Calculated properties

Crystal  Symmetry  System  Theory  Remark  Result
PdNaPS4  I4/mcm, No. 140  mobile electrons  HSE06 + SOC  -  Seebeck coefficient α for a doping density of 1e+18/cm³ at 600 K -638 uV/K; Seebeck coefficient α for a doping density of 1e+19/cm³ at 600 K -440 uV/K; Seebeck coefficient α for a doping density of 1e+20/cm³ at 600 K -248 uV/K; Seebeck coefficient α for a doping density of 1e+21/cm³ at 600 K -83 uV/K
InGa7Sb8 (indium gallium antimonide)  F-43m, No. 216  mobile electrons  r2SCAN + SOC  The undoped crystal's own electrons and holes change the coefficient by 10 μV/K or more up to 10¹⁸ per cm³ at 600 K and up to 10¹⁹ at 900 K, and the second set's often at heavier doping and lower temperature too. Those values hang on the gap, and on giving electrons and holes the same relaxation time. r2SCAN usually makes a gap too narrow. HSE06 gives these bands a gap of 0.42 eV  Seebeck coefficient α for a doping density of 1e+18/cm³ at 600 K -121 uV/K; Seebeck coefficient α for a doping density of 1e+19/cm³ at 600 K -174 uV/K; Seebeck coefficient α for a doping density of 1e+20/cm³ at 600 K -135 uV/K
BiMg2O2(PO4)  Cmcm  electrons  HSE06 + SOC  -  Seebeck coefficient α for a doping density of 1e+18/cm³ at 600 K -668 uV/K; Seebeck coefficient α for a doping density of 1e+19/cm³ at 600 K -470 uV/K; Seebeck coefficient α for a doping density of 1e+20/cm³ at 600 K -272 uV/K; Seebeck coefficient α for a doping density of 1e+21/cm³ at 600 K -82 uV/K
BaMg2Bi2  P-3m1  holes  r2SCAN + SOC  The undoped crystal's own electrons and holes change the coefficient by 10 μV/K or more up to 10¹⁸ per cm³ at 600 K and up to 10¹⁹ at 900 K, and the second set's often at heavier doping and lower temperature too. Those values hang on the gap, and on giving electrons and holes the same relaxation time. r2SCAN usually makes a gap too narrow. HSE06 gives these bands a gap of 0.50 eV  Seebeck coefficient α for a doping density of 1e+18/cm³ at 600 K 382 uV/K; Seebeck coefficient α for a doping density of 1e+19/cm³ at 600 K 282 uV/K; Seebeck coefficient α for a doping density of 1e+20/cm³ at 600 K 123 uV/K
Sr3Sc2O6 (strontium scandium oxide)  I4/mmm, No. 139  mobile holes (h⁺)  r2SCAN + SOC  -  Seebeck coefficient α for a doping density of 1e+18/cm³ at 600 K 642 uV/K; Seebeck coefficient α for a doping density of 1e+19/cm³ at 600 K 444 uV/K; Seebeck coefficient α for a doping density of 1e+20/cm³ at 600 K 249 uV/K; Seebeck coefficient α for a doping density of 1e+21/cm³ at 600 K 98 uV/K
laurionite-type barium hydroxide iodide  -  mobile electrons  HSE06 + SOC  -  Seebeck coefficient α for a doping density of 1e+18/cm³ at 600 K -518 uV/K; Seebeck coefficient α for a doping density of 1e+19/cm³ at 600 K -327 uV/K; Seebeck coefficient α for a doping density of 1e+20/cm³ at 600 K -169 uV/K; Seebeck coefficient α for a doping density of 1e+21/cm³ at 600 K -59 uV/K
Na2TeO3 (disodium tellurite)  P21/c, No. 14  mobile holes (h⁺)  HSE06 + SOC  -  Seebeck coefficient α for a doping density of 1e+18/cm³ at 600 K 638 uV/K; Seebeck coefficient α for a doping density of 1e+19/cm³ at 600 K 440 uV/K; Seebeck coefficient α for a doping density of 1e+20/cm³ at 600 K 246 uV/K; Seebeck coefficient α for a doping density of 1e+21/cm³ at 600 K 78 uV/K
LaAg2BiS4 (lanthanum silver bismuth sulfide)  P2/m, No. 10  mobile electrons  r2SCAN + SOC  The undoped crystal's own electrons and holes change the coefficient by 10 μV/K or more up to 10¹⁹ per cm³ at 900 K, and the second set's often at heavier doping and lower temperature too. Those values hang on the gap, and on giving electrons and holes the same relaxation time. r2SCAN usually makes a gap too narrow. HSE06 gives these bands a gap of 1.05 eV  Seebeck coefficient α for a doping density of 1e+18/cm³ at 600 K -556 uV/K; Seebeck coefficient α for a doping density of 1e+19/cm³ at 600 K -364 uV/K; Seebeck coefficient α for a doping density of 1e+20/cm³ at 600 K -184 uV/K; Seebeck coefficient α for a doping density of 1e+21/cm³ at 600 K -54 uV/K
SrAl2S4 (strontium thioaluminate)  Fddd, No. 70  mobile electrons  r2SCAN + SOC  -  Seebeck coefficient α for a doping density of 1e+18/cm³ at 600 K -594 uV/K; Seebeck coefficient α for a doping density of 1e+19/cm³ at 600 K -398 uV/K; Seebeck coefficient α for a doping density of 1e+20/cm³ at 600 K -214 uV/K; Seebeck coefficient α for a doping density of 1e+21/cm³ at 600 K -60 uV/K
scheelite-type lutetium orthovanadate  -  mobile electrons  HSE06 + SOC  -  Seebeck coefficient α for a doping density of 1e+18/cm³ at 600 K -722 uV/K; Seebeck coefficient α for a doping density of 1e+19/cm³ at 600 K -524 uV/K; Seebeck coefficient α for a doping density of 1e+20/cm³ at 600 K -329 uV/K; Seebeck coefficient α for a doping density of 1e+21/cm³ at 600 K -159 uV/K
HfTi2Ni4Sb4 (hafnium titanium nickel antimonide)  I-42m, No. 121  mobile holes (h⁺)  r2SCAN + SOC  The undoped crystal's own electrons and holes change the coefficient by 10 μV/K or more up to 10¹⁸ per cm³ at 600 K and up to 10¹⁹ at 900 K, and the second set's often at heavier doping and lower temperature too. Those values, of which some even have their sign reversed, hang on the gap, and on giving electrons and holes the same relaxation time. HSE06 gives these bands a gap of 0.88 eV  Seebeck coefficient α for a doping density of 1e+18/cm³ at 600 K 662 uV/K; Seebeck coefficient α for a doping density of 1e+19/cm³ at 600 K 581 uV/K; Seebeck coefficient α for a doping density of 1e+20/cm³ at 600 K 384 uV/K; Seebeck coefficient α for a doping density of 1e+21/cm³ at 600 K 192 uV/K
GaAlP2S8  P222  electrons  r2SCAN + SOC  -  Seebeck coefficient α for a doping density of 1e+18/cm³ at 600 K -764 uV/K; Seebeck coefficient α for a doping density of 1e+19/cm³ at 600 K -566 uV/K; Seebeck coefficient α for a doping density of 1e+20/cm³ at 600 K -368 uV/K; Seebeck coefficient α for a doping density of 1e+21/cm³ at 600 K -173 uV/K
Al2CO (aluminum monoxycarbide)  R-3m, No. 166  mobile holes (h⁺)  HSE06 + SOC  -  Seebeck coefficient α for a doping density of 1e+18/cm³ at 600 K 669 uV/K; Seebeck coefficient α for a doping density of 1e+19/cm³ at 600 K 471 uV/K; Seebeck coefficient α for a doping density of 1e+20/cm³ at 600 K 272 uV/K; Seebeck coefficient α for a doping density of 1e+21/cm³ at 600 K 81 uV/K
pyrochlore scandium pyrogermanate  -  mobile electrons  r2SCAN + SOC  -  Seebeck coefficient α for a doping density of 1e+18/cm³ at 600 K -810 uV/K; Seebeck coefficient α for a doping density of 1e+19/cm³ at 600 K -612 uV/K; Seebeck coefficient α for a doping density of 1e+20/cm³ at 600 K -414 uV/K; Seebeck coefficient α for a doping density of 1e+21/cm³ at 600 K -219 uV/K
BaTa2O6 (barium metatantalate)  Pmma, No. 51  mobile holes (h⁺)  r2SCAN + SOC  -  Seebeck coefficient α for a doping density of 1e+18/cm³ at 600 K 800 uV/K; Seebeck coefficient α for a doping density of 1e+19/cm³ at 600 K 602 uV/K; Seebeck coefficient α for a doping density of 1e+20/cm³ at 600 K 404 uV/K; Seebeck coefficient α for a doping density of 1e+21/cm³ at 600 K 205 uV/K
Ag4Bi3InS8  R-3m  electrons  r2SCAN + SOC  The undoped crystal's own electrons and holes change the coefficient by 10 μV/K or more up to 10²⁰ per cm³ at 300 K, up to 10²⁰ at 600 K and up to 10²⁰ at 900 K, and the second set's often at heavier doping and lower temperature too. Those values, of which some even have their sign reversed, hang on the overlap, and on giving electrons and holes the same relaxation time. r2SCAN can close a real gap. HSE06 gives these bands a gap of 0.06 eV  Seebeck coefficient α for a doping density of 1e+18/cm³ at 600 K 50 uV/K; Seebeck coefficient α for a doping density of 1e+19/cm³ at 600 K 45 uV/K; Seebeck coefficient α for a doping density of 1e+20/cm³ at 600 K -10 uV/K